[PET-MAD (a learned potential)] Pb hopping along Si⁰-Si²⁺-O at a rough Si(001)/SiO2 interface (entry 9: Si-Si 2.34 Å, Si-O-Si 133°): formation energy referenced to the atom in crystalline Si = 3.58 eV, energy difference for the hop (final minus initial) = 0.302 eV
[CCSD(T) at the basis limit] gas-phase H₂FSi–OH: dissociation energy of the Si–O bond = 5.777 eV, ΔE for the reaction with one F atom = -1.173 eV
[r2SCAN (our DFT code, on a learned potential's structure)] a (10-12) grain boundary in Ru with C in hole 2 and O for its tight atom: specific grain boundary resistance = 0.6496 fΩ m²
[the mean of r2SCAN and BEEF-vdW] surface oxygen on a monolayer Ru film on Pt(111) after 3 × 10⁻⁶ Torr·s of O₂ at 350 K: adsorption energy E_ads of the final O adatoms = -2.62 eV, average adsorption energy E_ads per oxygen adatom = -3.02 eV
[PET-MAD (a learned potential)] atomic oxygen on the Mg monolayer supported on Pt(111): oxygen adsorption energy (θ = 1/4 ML) = -5.09 eV, O adsorption energy (θ = 1/4 → 1/2 ML) = -4.67 eV, energy of adsorption of additional oxygen from 1/2 up to 1 monolayer coverage = -2.02 eV, surface-normal vibrational wavenumber of O at 1/4 ML = 456 1/cm
[HSE06 (VASP, on relaxed structures)] O hopping along Si³⁺-BH(for O)-Ge(for Si³⁺) at a Si(110)/SiO2 interface, model D (across 13: Si-O-Si 137°): formation energy referenced to the atom in crystalline Si = -1.92 eV, energy difference for the hop (final minus initial) = 1.05 eV
[PET-MAD (a learned potential)] oxygen on a monolayer of Al on Cu on Ni(111) at +1.7% strain: oxygen adsorption energy (θ = 1/4 ML) = -4.93 eV, O adsorption energy (θ = 1/4 → 1/2 ML) = -4.61 eV, energy of adsorption of additional oxygen from 1/2 up to 1 monolayer coverage = -4.32 eV, surface-normal vibrational wavenumber of O at 1/4 ML = 450 1/cm
[r2SCAN (VASP, relaxed, spin orbit: False)] In for Si in plane 2 (site 1, with 4 Si as neighbours) at a contact of amorphous Ti0.33Si0.67 on Si, sample 3: segregation energy ΔE_seg vs. bulk = -0.689 eV, ΔSBH for electrons = 0.111 eV, dopant-induced volume change = 0.677 Å³
[PET-MAD (a learned potential)] O-doped Ru (101̄5) GB (model 2, dopants at interstitial site 3 and at both the open and tight substitutional sites): mean segregation energy ΔE_seg per point defect = -1.85 eV, boundary energy γ = -0.939 J m⁻², grain boundary excess volume = 1.08 Å
[PET-MAD (a learned potential)] Si hopping along O-Si⁴⁺-O in amorphous SiO2, model C (around 33: Si-O-Si 126° and 155°): energy difference for the hop (final minus initial) = 0.649 eV, migration energy = 1.42 eV
[PET-MAD (a learned potential)] Σ3(112) copper grain boundary containing oxygen in interstice 1 and carbon in interstice 2: mean segregation energy ΔE_seg per point defect = -0.448 eV, boundary energy γ = -0.262 J m⁻², grain boundary excess volume = 0.682 Å
[r2SCAN (our DFT code, on VASP's structure)] arsenic incorporated in the film on the silicon site surrounded by 7 titanium and 2 silicon atoms (site 8) in sample 15 of silicon contacted with amorphous Ti₀.₅₀Si₀.₅₀: segregation energy ΔE_seg vs. bulk = -1.09 eV, ΔSBH for electrons = -0.0929 eV
[PET-MAD (a learned potential)] Σ11(332) GB in Mo with two O interstitials (sites 1 and 2) and substitutional S at the compressed site: mean segregation energy ΔE_seg per point defect = -2.17 eV, grain boundary excess volume = 1.19 Å
[PET-MAD (a learned potential)] atomic oxygen on the Be monolayer supported on Co(0001) at a strain of -4.5%: oxygen adsorption energy (θ = 1/4 ML) = -5.11 eV, O adsorption energy (θ = 1/4 → 1/2 ML) = -5.13 eV, energy of adsorption of additional oxygen from 1/2 up to 1 monolayer coverage = -2.85 eV, surface-normal vibrational wavenumber of O at 1/4 ML = 517 1/cm
[OrbMol (a learned potential, on PBE0 structures)] gas-phase H₂(HO)Si–OH: dissociation energy of the Si–O bond = 5.602 eV, ΔE for the reaction with one F atom = -0.995 eV
[r2SCAN (CP2K, on a learned potential's structure)] Σ5(210) grain boundary in Ir with P at interstitial site 1 and H at interstitial site 2 (2-fold supercell): specific grain boundary resistance = 0.731 fΩ m²
[PET-MAD (a learned potential, unrelaxed)] sample 1 of the interface between amorphous Ti₀.₆₂(Si,Ge)0.38 and the underlying Si₀.₅Ge₀.₅ with Ga-for-Ge substitution in the film (site 10, adjacent to 8 Ti and 1 Si): segregation energy ΔE_seg vs. bulk = 0.525 eV
[PET-MAD (a learned potential)] Σ5(310) grain boundary in copper with carbon segregated to interstitial site 2: mean segregation energy ΔE_seg per point defect = -0.597 eV, grain boundary excess volume = 0.432 Å
[a tunnelling model on r2SCAN (VASP, relaxed, k points: 4)] boron dopant replacing silicon at site 1 of atomic plane 4 (coordinated by 4 Si) at the interface between silicon and amorphous Ti₀.₅₀Si₀.₅₀, sample 9: log10 of the specific contact resistance in Ω cm² = -9.19
[PET-MAD (a learned potential)] elementary O diffusion step along Si(0)–Si(+2)–O at entry 15 (2.34 Å Si–Si bond, 138° Si–O–Si angle) of the model A Si(001)–SiO₂ boundary: energy difference for the hop (final minus initial) = 5.75 eV, migration energy = 5.94 eV
[r²SCAN] Sb for Si in plane 3 (site 4, with 4 Si as neighbours) at a contact of amorphous Ti0.50Si0.50 on Si, sample 14: dopant-induced volume change = 10.0 Å³, post-dopant-removal residual energy = 0.00047 eV, magnitude of the residual volume change ΔV_res after dopant removal = 0.16 Å³
[r²SCAN] B for Si in plane 2 (site 1, with 1 Ge and 3 Si as neighbours) at a contact of amorphous Ti0.50(Si,Ge)0.50 on Si0.5Ge0.5, sample 13: dopant-induced volume change = -11.4 Å³, post-dopant-removal residual energy = 0.00046 eV, magnitude of the residual volume change ΔV_res after dopant removal = 0.13 Å³
[the mean of r2SCAN and BEEF-vdW] O_ads on Ru(0001) (O₂ dose 7 L, dosing temperature 400 K): adsorption energy E_ads of the final O adatoms = -2.26 eV, average adsorption energy E_ads per oxygen adatom = -2.62 eV
[PET-MAD (a learned potential)] B jump between two O neighbors of Si³⁺ in oxygen-deficient amorphous SiO₂ (one O vacancy, hop around site 1, Si-O-Si bond angles of 115° and 127°): energy difference for the hop (final minus initial) = 0.563 eV, migration energy = 2.28 eV
[r²SCAN] O-doped Mo Σ17(410) grain boundary (interstitial site 1): mean segregation energy ΔE_seg per point defect = -3.23 eV, boundary energy γ = 0.902 J m⁻², grain boundary excess volume = 0.369 Å, specific grain boundary resistance = 0.9628 fΩ m²
[LDA (SIESTA, on a learned potential's structure, single-ζ)] a Σ11(332) grain boundary in Mo with S for its tight atom, in a 2-fold cell: specific grain boundary resistance = 0.8797 fΩ m²
[r2SCAN (our DFT code, on VASP's structure)] S substituting for Si in plane 4 (site 6, 4 Si neighbors) at the a-Ti₀.₅₀Si₀.₅₀/Si interface, wide sample 8: segregation energy ΔE_seg vs. bulk = -1.38 eV, ΔSBH for electrons = -0.428 eV
[r2SCAN (our DFT code, free layers: 2, k points: 12, layers: 4)] O adsorbed on a Ni/Cu/Ni(111) sandwich structure strained by +4.8%: oxygen adsorption energy (θ = 1/4 ML) = -3.30 eV, O adsorption energy (θ = 1/4 → 1/2 ML) = -2.23 eV, energy of adsorption of additional oxygen from 1/2 up to 1 monolayer coverage = -0.622 eV, surface-normal vibrational wavenumber of O at 1/4 ML = 469 1/cm
[PET-MAD (a learned potential)] O adsorbed on a Re/Ir/Re(0001) sandwich structure strained by +6%: oxygen adsorption energy (θ = 1/4 ML) = -5.15 eV, O adsorption energy (θ = 1/4 → 1/2 ML) = -4.98 eV, energy of adsorption of additional oxygen from 1/2 up to 1 monolayer coverage = -3.42 eV, surface-normal vibrational wavenumber of O at 1/4 ML = 417 1/cm
[PET-MAD (a learned potential)] oxygen on a monolayer of Re on Pd(111): oxygen adsorption energy (θ = 1/4 ML) = -4.62 eV, O adsorption energy (θ = 1/4 → 1/2 ML) = -4.38 eV, energy of adsorption of additional oxygen from 1/2 up to 1 monolayer coverage = -3.88 eV, surface-normal vibrational wavenumber of O at 1/4 ML = 498 1/cm
[PET-MAD (a learned potential, unrelaxed)] a-Ti₀.₅₀Si₀.₅₀/Si contact sample 1 with interstitial P in the film (site 2, neighbors: 1 Ti, 4 Si): segregation energy ΔE_seg vs. bulk = 2.31 eV
[PET-MAD (a learned potential)] C hopping along Si³⁺-C(for O)-Si³⁺ at a Si(110)/SiO2 interface, model H (across 38: Si-O-Si 162°): energy difference for the hop (final minus initial) = 0.994 eV, migration energy = 1.14 eV